Task: estimate the PBEsol ΔSCF on r2SCAN+rVV10 geometries result for an F atom (in a molecule with no bond to the surface; bonded to Cl; one of 2 alike) of intact adsorbed ClF3 on amorphous Al₂O₃ with a surface fluorine density of 7.2 nm⁻² (adsorbate coverage of 0.90 per nm²) (remark: not checked against measurements; one small patch, and a learned potential made the glass; the surface is metastable, as it has a lower form; partly dissociated, with a bond stretched by over 18%; a bond of the surface opens; less sure, as electrons probably drifted into a level that the hole pulls down).
Answer: F 1s chemical shift referenced to gas-phase ClF₃, mean of 2 F bonded to Cl 0.27 eV

Task: estimate the PBEsol ΔSCF on r2SCAN+rVV10 geometries result for an F atom (bonded to Hf of the surface) of reacted SF4 (split into F3S (on Hf and O) and F (on Hf)) on HfO₂(-111) (monoclinic, clean surface) (adsorbate coverage of 0.76 per nm²) (remark: not checked against measurements; other products may be lower).
Answer: F 1s chemical shift referenced to gas-phase SF₄, mean of 4 F bonded to S -4.52 eV

Q: What does PBEsol ΔSCF on r2SCAN+rVV10 geometries give for an F atom (in C5HF6O2; bonded to C; one of 6 alike) of reacted hexafluoroacetylacetone (enol) (split into C5HF6O2 (on Ti) and H (on O)) on pristine (101) facet of anatase TiO₂ (adsorbate coverage of 0.86 per nm²) (remark: not checked against measurements; other products may be lower)?
A: The F 1s chemical shift relative to F bonded to C in gas-phase Hhfac, mean over 6 alike atoms is -1.10 eV.

Task: estimate the PBEsol ΔSCF on r2SCAN+rVV10 geometries result for an F atom (in F5W; bonded to W; F-W 1.90 Å; one of 2 alike) of the adsorbed product of the step O-H* + WF6 → O-WF5* + HF on hydroxylated hexagonal La2O3(0001), with 10.0 OH per nm² (coverage 0.83 per nm²) (remark: not checked against measurements; one of several forms of this termination; the surface is metastable, as it has a lower form; the product may have lower forms; a little less sure, as it converged slowly).
Answer: F 1s binding energy shift relative to F bonded to W in gas-phase WF₆ -5.59 eV

Q: What does RPBE ΔSCF on r2SCAN+rVV10 geometries give for an F atom (bonded to C, and to Ru of the surface) of intact adsorbed CF2 on Ru(0001)-(2×2) with 0.25 ML of O in hcp sites (adsorbate coverage of 0.99 per nm²) (remark: not checked against measurements; at best metastable, as a reacted form is lower)?
A: The F 1s binding energy shift relative to F bonded to C in gas-phase CF₂ (work function of the adsorbate-free surface added) is -4.94 eV.

Q: What does r2SCAN ΔSCF on r2SCAN+rVV10 geometries give for an F atom (bonded to C, and to Mo of the surface; one of 2 alike) of intact adsorbed CF2 on bare Mo(110) surface (adsorbate coverage of 0.89 per nm²) (remark: not checked against measurements; at best metastable, as a reacted form is lower)?
A: The F 1s binding energy shift relative to F bonded to C in gas-phase CF₂ (work function of the adsorbate-free surface added) is -4.80 eV, the F 1s BE shift, initial-state part (adsorbate-free surface WF added, reference: F bonded to C in gas-phase CF₂) is -0.65 eV and the electronic relaxation part of the work-function-corrected fluorine 1s XPS shift vs. F attached to C in CF₂ vapour (Φ of the adsorbate-free surface added) is -4.15 eV.

Task: estimate the HSE06 ΔSCF on r2SCAN+rVV10 geometries result for an F atom (bonded to Ge of the surface; accepting an H bond from O) of reacted XeF2 (split into Xe (with no bond to the surface) and 2 × F (on Ge)) on Ge(100)-(2×1) with one OH and one H coadsorbed on each dimer in a non-alternating arrangement along the row (adsorbate coverage of 0.78 per nm²) (remark: not checked against measurements; other products may be lower).
Answer: F 1s binding energy shift relative to F bonded to Xe in gas-phase XeF₂ -2.33 eV

Task: estimate the r2SCAN ΔSCF on r2SCAN+rVV10 geometries result for an F atom (bonded to Si; 1.6 Å above the adsorbate-free surface's top heavy atom) of intact adsorbed SiF4 on Si(100)-(2×1) with one NH₂ and one H coadsorbed on each dimer in a non-alternating arrangement along the row (adsorbate coverage of 0.85 per nm²) (remark: not checked against measurements).
Answer: F 1s binding energy shift relative to F bonded to Si in gas-phase SiF₄ -4.45 eV, initial-state component of the F 1s binding energy shift with respect to F bound to Si in gaseous SiF₄ -2.74 eV and final-state term of ΔBE(F 1s) vs. gas-phase SiF₄ (reference F bonded to Si) -1.71 eV

Task: estimate the PBEsol ΔSCF on r2SCAN+rVV10 geometries result for an F atom (bonded to Cl, and to Mg of the surface; one of 2 alike) of intact adsorbed ClF3 on clean MgO(100) surface (adsorbate coverage of 0.71 per nm²) (remark: not checked against measurements; at best metastable, as a reacted form is lower; less sure, as electrons probably drifted into a level that the hole pulls down).
Answer: core-level F 1s binding-energy shift relative to F bonded to Cl in gaseous ClF₃, F-Cl 1.71 Å -3.30 eV

Task: estimate the r2SCAN ΔSCF result for a F–Zn defect pair (F_{N}–Zn_{Ga}) in wurtzite gallium nitride (P6₃mc) (charge -1, atom: F with 2 Ga at 1.89 to 2.14 Å and 1 Zn at 2.08 Å, part of the defect) (remark: such values missed their lab check, which had only other elements).
Answer: F 1s core-level binding energy shift relative to substitutional F on the N site in charge state +2 -2.67 eV, initial-state contribution to the F 1s core-level shift relative to substitutional F on the N site in charge state +2 -2.86 eV and final-state contribution to the F 1s core-level shift relative to F on the N site in charge state +2 0.19 eV

Q: What does r2SCAN ΔSCF on r2SCAN+rVV10 geometries give for an F atom (bonded to 3 In of the surface) of reacted ClF3 (split into ClF2 (on In and O) and F (on In)) on In₂O₃(111) (bixbyite, clean surface) (adsorbate coverage of 0.56 per nm²) (remark: not checked against measurements; other products may be lower)?
A: The F 1s chemical shift referenced to gas-phase ClF₃, mean of 3 F bonded to Cl is -3.50 eV, the initial-state contribution to the F 1s XPS shift relative to F bonded to Cl in the isolated ClF₃ molecule, averaged over 3 such atoms is -1.91 eV and the final-state part of the F 1s XPS binding-energy shift relative to F bonded to Cl in isolated ClF₃, mean over 3 such atoms is -1.59 eV.